crystal; space group; experiment; method; remark; result
NbAuAl; Cmcm; -; r2SCAN meta-GGA; -; volume 16.7 A^3/atom
Lu3Se2SF3; R32; -; HSE06 hybrid DFT; -; calculated smallest direct gap 2.682 eV
MgPb3S4; P3m1; -; HSE06 hybrid DFT; -; calculated smallest direct gap 2.146 eV
1T-titanium disulfide; -; optical gap 0.7 eV (C6 (CdI2 type), 298 K, near-stoichiometric, slightly Ti-rich); r2SCAN+rVV10; -; calculated band gap 0.15 eV
Ba3Ca4O7; Immm; -; DFT (PBEsol); -; heat of formation -2.72 eV/atom
CdCoS2; P-4m2; -; rVV10; not the ground state; heat of formation -0.14 eV/atom
Mg4S2SeTe; Cm; -; DFT (PBEsol); doubtful; directional harmonic mean hole mass ⟨1/mh*⟩⁻¹ 0.428 m0
BeZn3STe3; R3m; -; r2SCAN meta-GGA; -; "ρ_calc 5.194 g/cc; mean nearest-neighbour distance 2.458 angstrom; unit-cell edge length a 4.123 angstrom; lattice constant c 40.38 angstrom; average of the 4 shortest interatomic distances from the Be site 2.486 angstrom"